Simulation summary

Ga$_3$BNP$_3$ [Amm2], $\mathrm{Vac_{P}}^{×}$ center (next to 2 B), 32-atom cell / r²SCAN (remark: doubtful: the result may have an error that comes from the set-up or the analysis) / mean radial displacement of the defect's first coordination shell (positive outward) 0.428 angstrom
Zn$_3$Cu$_2$Ca [P6/mmm], $\mathrm{Zn_{Cu}}^{×}$ center, 36-atom cell / r²SCAN / mean radial displacement of the defect's first coordination shell (positive outward) 0.036 angstrom / maximum displacement of a host atom from its unrelaxed position 0.043 angstrom
ordered PbS$_{0.75}$Se$_{0.25}$ [Cmmm], $\mathrm{Vac_{Se}}^{×}$ center, 32-atom cell / r²SCAN / mean radial displacement of the defect's first coordination shell (positive outward) -0.114 angstrom / maximum displacement of a host atom from its unrelaxed position 0.129 angstrom
AlGaMg$_3$N$_4$ [Cc], $\mathrm{Ga_{Al}}^{×}$ center, 36-atom cell / r²SCAN / mean radial displacement of the defect's first coordination shell (positive outward) 0.058 angstrom / maximum displacement of a host atom from its unrelaxed position 0.065 angstrom
Rb$_2$Cs$_2$OBr$_2$ [I4/mmm], $\mathrm{Vac_{Br}}^{×}$ center, 35-atom cell / r²SCAN / mean radial displacement of the defect's first coordination shell (positive outward) 0.058 angstrom / maximum displacement of a host atom from its unrelaxed position 0.117 angstrom
Al$_6$Ni$_3$Co$_2$Ru [Pmm2], $\mathrm{Ru_{Co}}^{×}$ center (next to 8 Al, 3 Co and 3 Ni), 24-atom cell / GGA-PBEsol / mean radial displacement of the defect's first coordination shell (positive outward) 0.023 angstrom / maximum displacement of a host atom from its unrelaxed position 0.043 angstrom
ordered LaNiSb$_{0.5}$P$_{0.5}$ [P$\bar{6}$m2], $\mathrm{Vac_{P}}^{×}$ center, 24-atom cell / r²SCAN / mean radial displacement of the defect's first coordination shell (positive outward) 0.352 angstrom / maximum displacement of a host atom from its unrelaxed position 0.353 angstrom
Sn$_3$PdLa$_3$Ge$_2$ [P31m], $\mathrm{Pd_{Ge}}^{×}$ center, 27-atom cell / r²SCAN / mean radial displacement of the defect's first coordination shell (positive outward) -0.039 angstrom / maximum displacement of a host atom from its unrelaxed position 0.469 angstrom
MgY2ZrO6 [P21/c], neutral Mg vacancy, 40-atom cell / r²SCAN / mean radial displacement of the defect's first coordination shell (positive outward) 0.086 angstrom / maximum displacement of a host atom from its unrelaxed position 0.173 angstrom
Ru$_3$NbSi$_2$ [P4/mmm], $\mathrm{Vac_{Ru}}^{×}$ center (14-fold site), 24-atom cell / r²SCAN / mean radial displacement of the defect's first coordination shell (positive outward) -0.006 angstrom / maximum displacement of a host atom from its unrelaxed position 0.152 angstrom
Cd$_7$S$_4$Se$_2$Te [R3m], $\mathrm{Vac_{Se}}^{×}$ center (site 2 of 2), 42-atom cell / HSE06 / mean radial displacement of the defect's first coordination shell (positive outward) -0.327 angstrom / maximum displacement of a host atom from its unrelaxed position 0.660 angstrom
V2CuAl [P4/mmm], neutral Al-on-Cu antisite, 32-atom cell / r²SCAN / mean radial displacement of the defect's first coordination shell (positive outward) 0.022 angstrom / maximum displacement of a host atom from its unrelaxed position 0.086 angstrom
CoLaC [P4$_2$/mmc], $\mathrm{Vac_{C}}^{×}$ center, 24-atom cell / r²SCAN / mean radial displacement of the defect's first coordination shell (positive outward) 0.003 angstrom / maximum displacement of a host atom from its unrelaxed position 0.034 angstrom
LiSr3TaO6 [R-3c], neutral O vacancy, 44-atom cell / r²SCAN / mean radial displacement of the defect's first coordination shell (positive outward) 0.004 angstrom / maximum displacement of a host atom from its unrelaxed position 0.178 angstrom
BeK$_2$GeTe$_4$ [I$\bar{4}$], $\mathrm{Vac_{Te}}^{×}$ center, 32-atom cell / HSE06 / mean radial displacement of the defect's first coordination shell (positive outward) 0.146 angstrom / maximum displacement of a host atom from its unrelaxed position 0.669 angstrom
Ga$_4$Cu$_3$InO$_8$ [Pmm2], $\mathrm{Vac_{O}}^{×}$ center (site 4 of 4), 32-atom cell / r²SCAN / mean radial displacement of the defect's first coordination shell (positive outward) 0.047 angstrom / maximum displacement of a host atom from its unrelaxed position 0.173 angstrom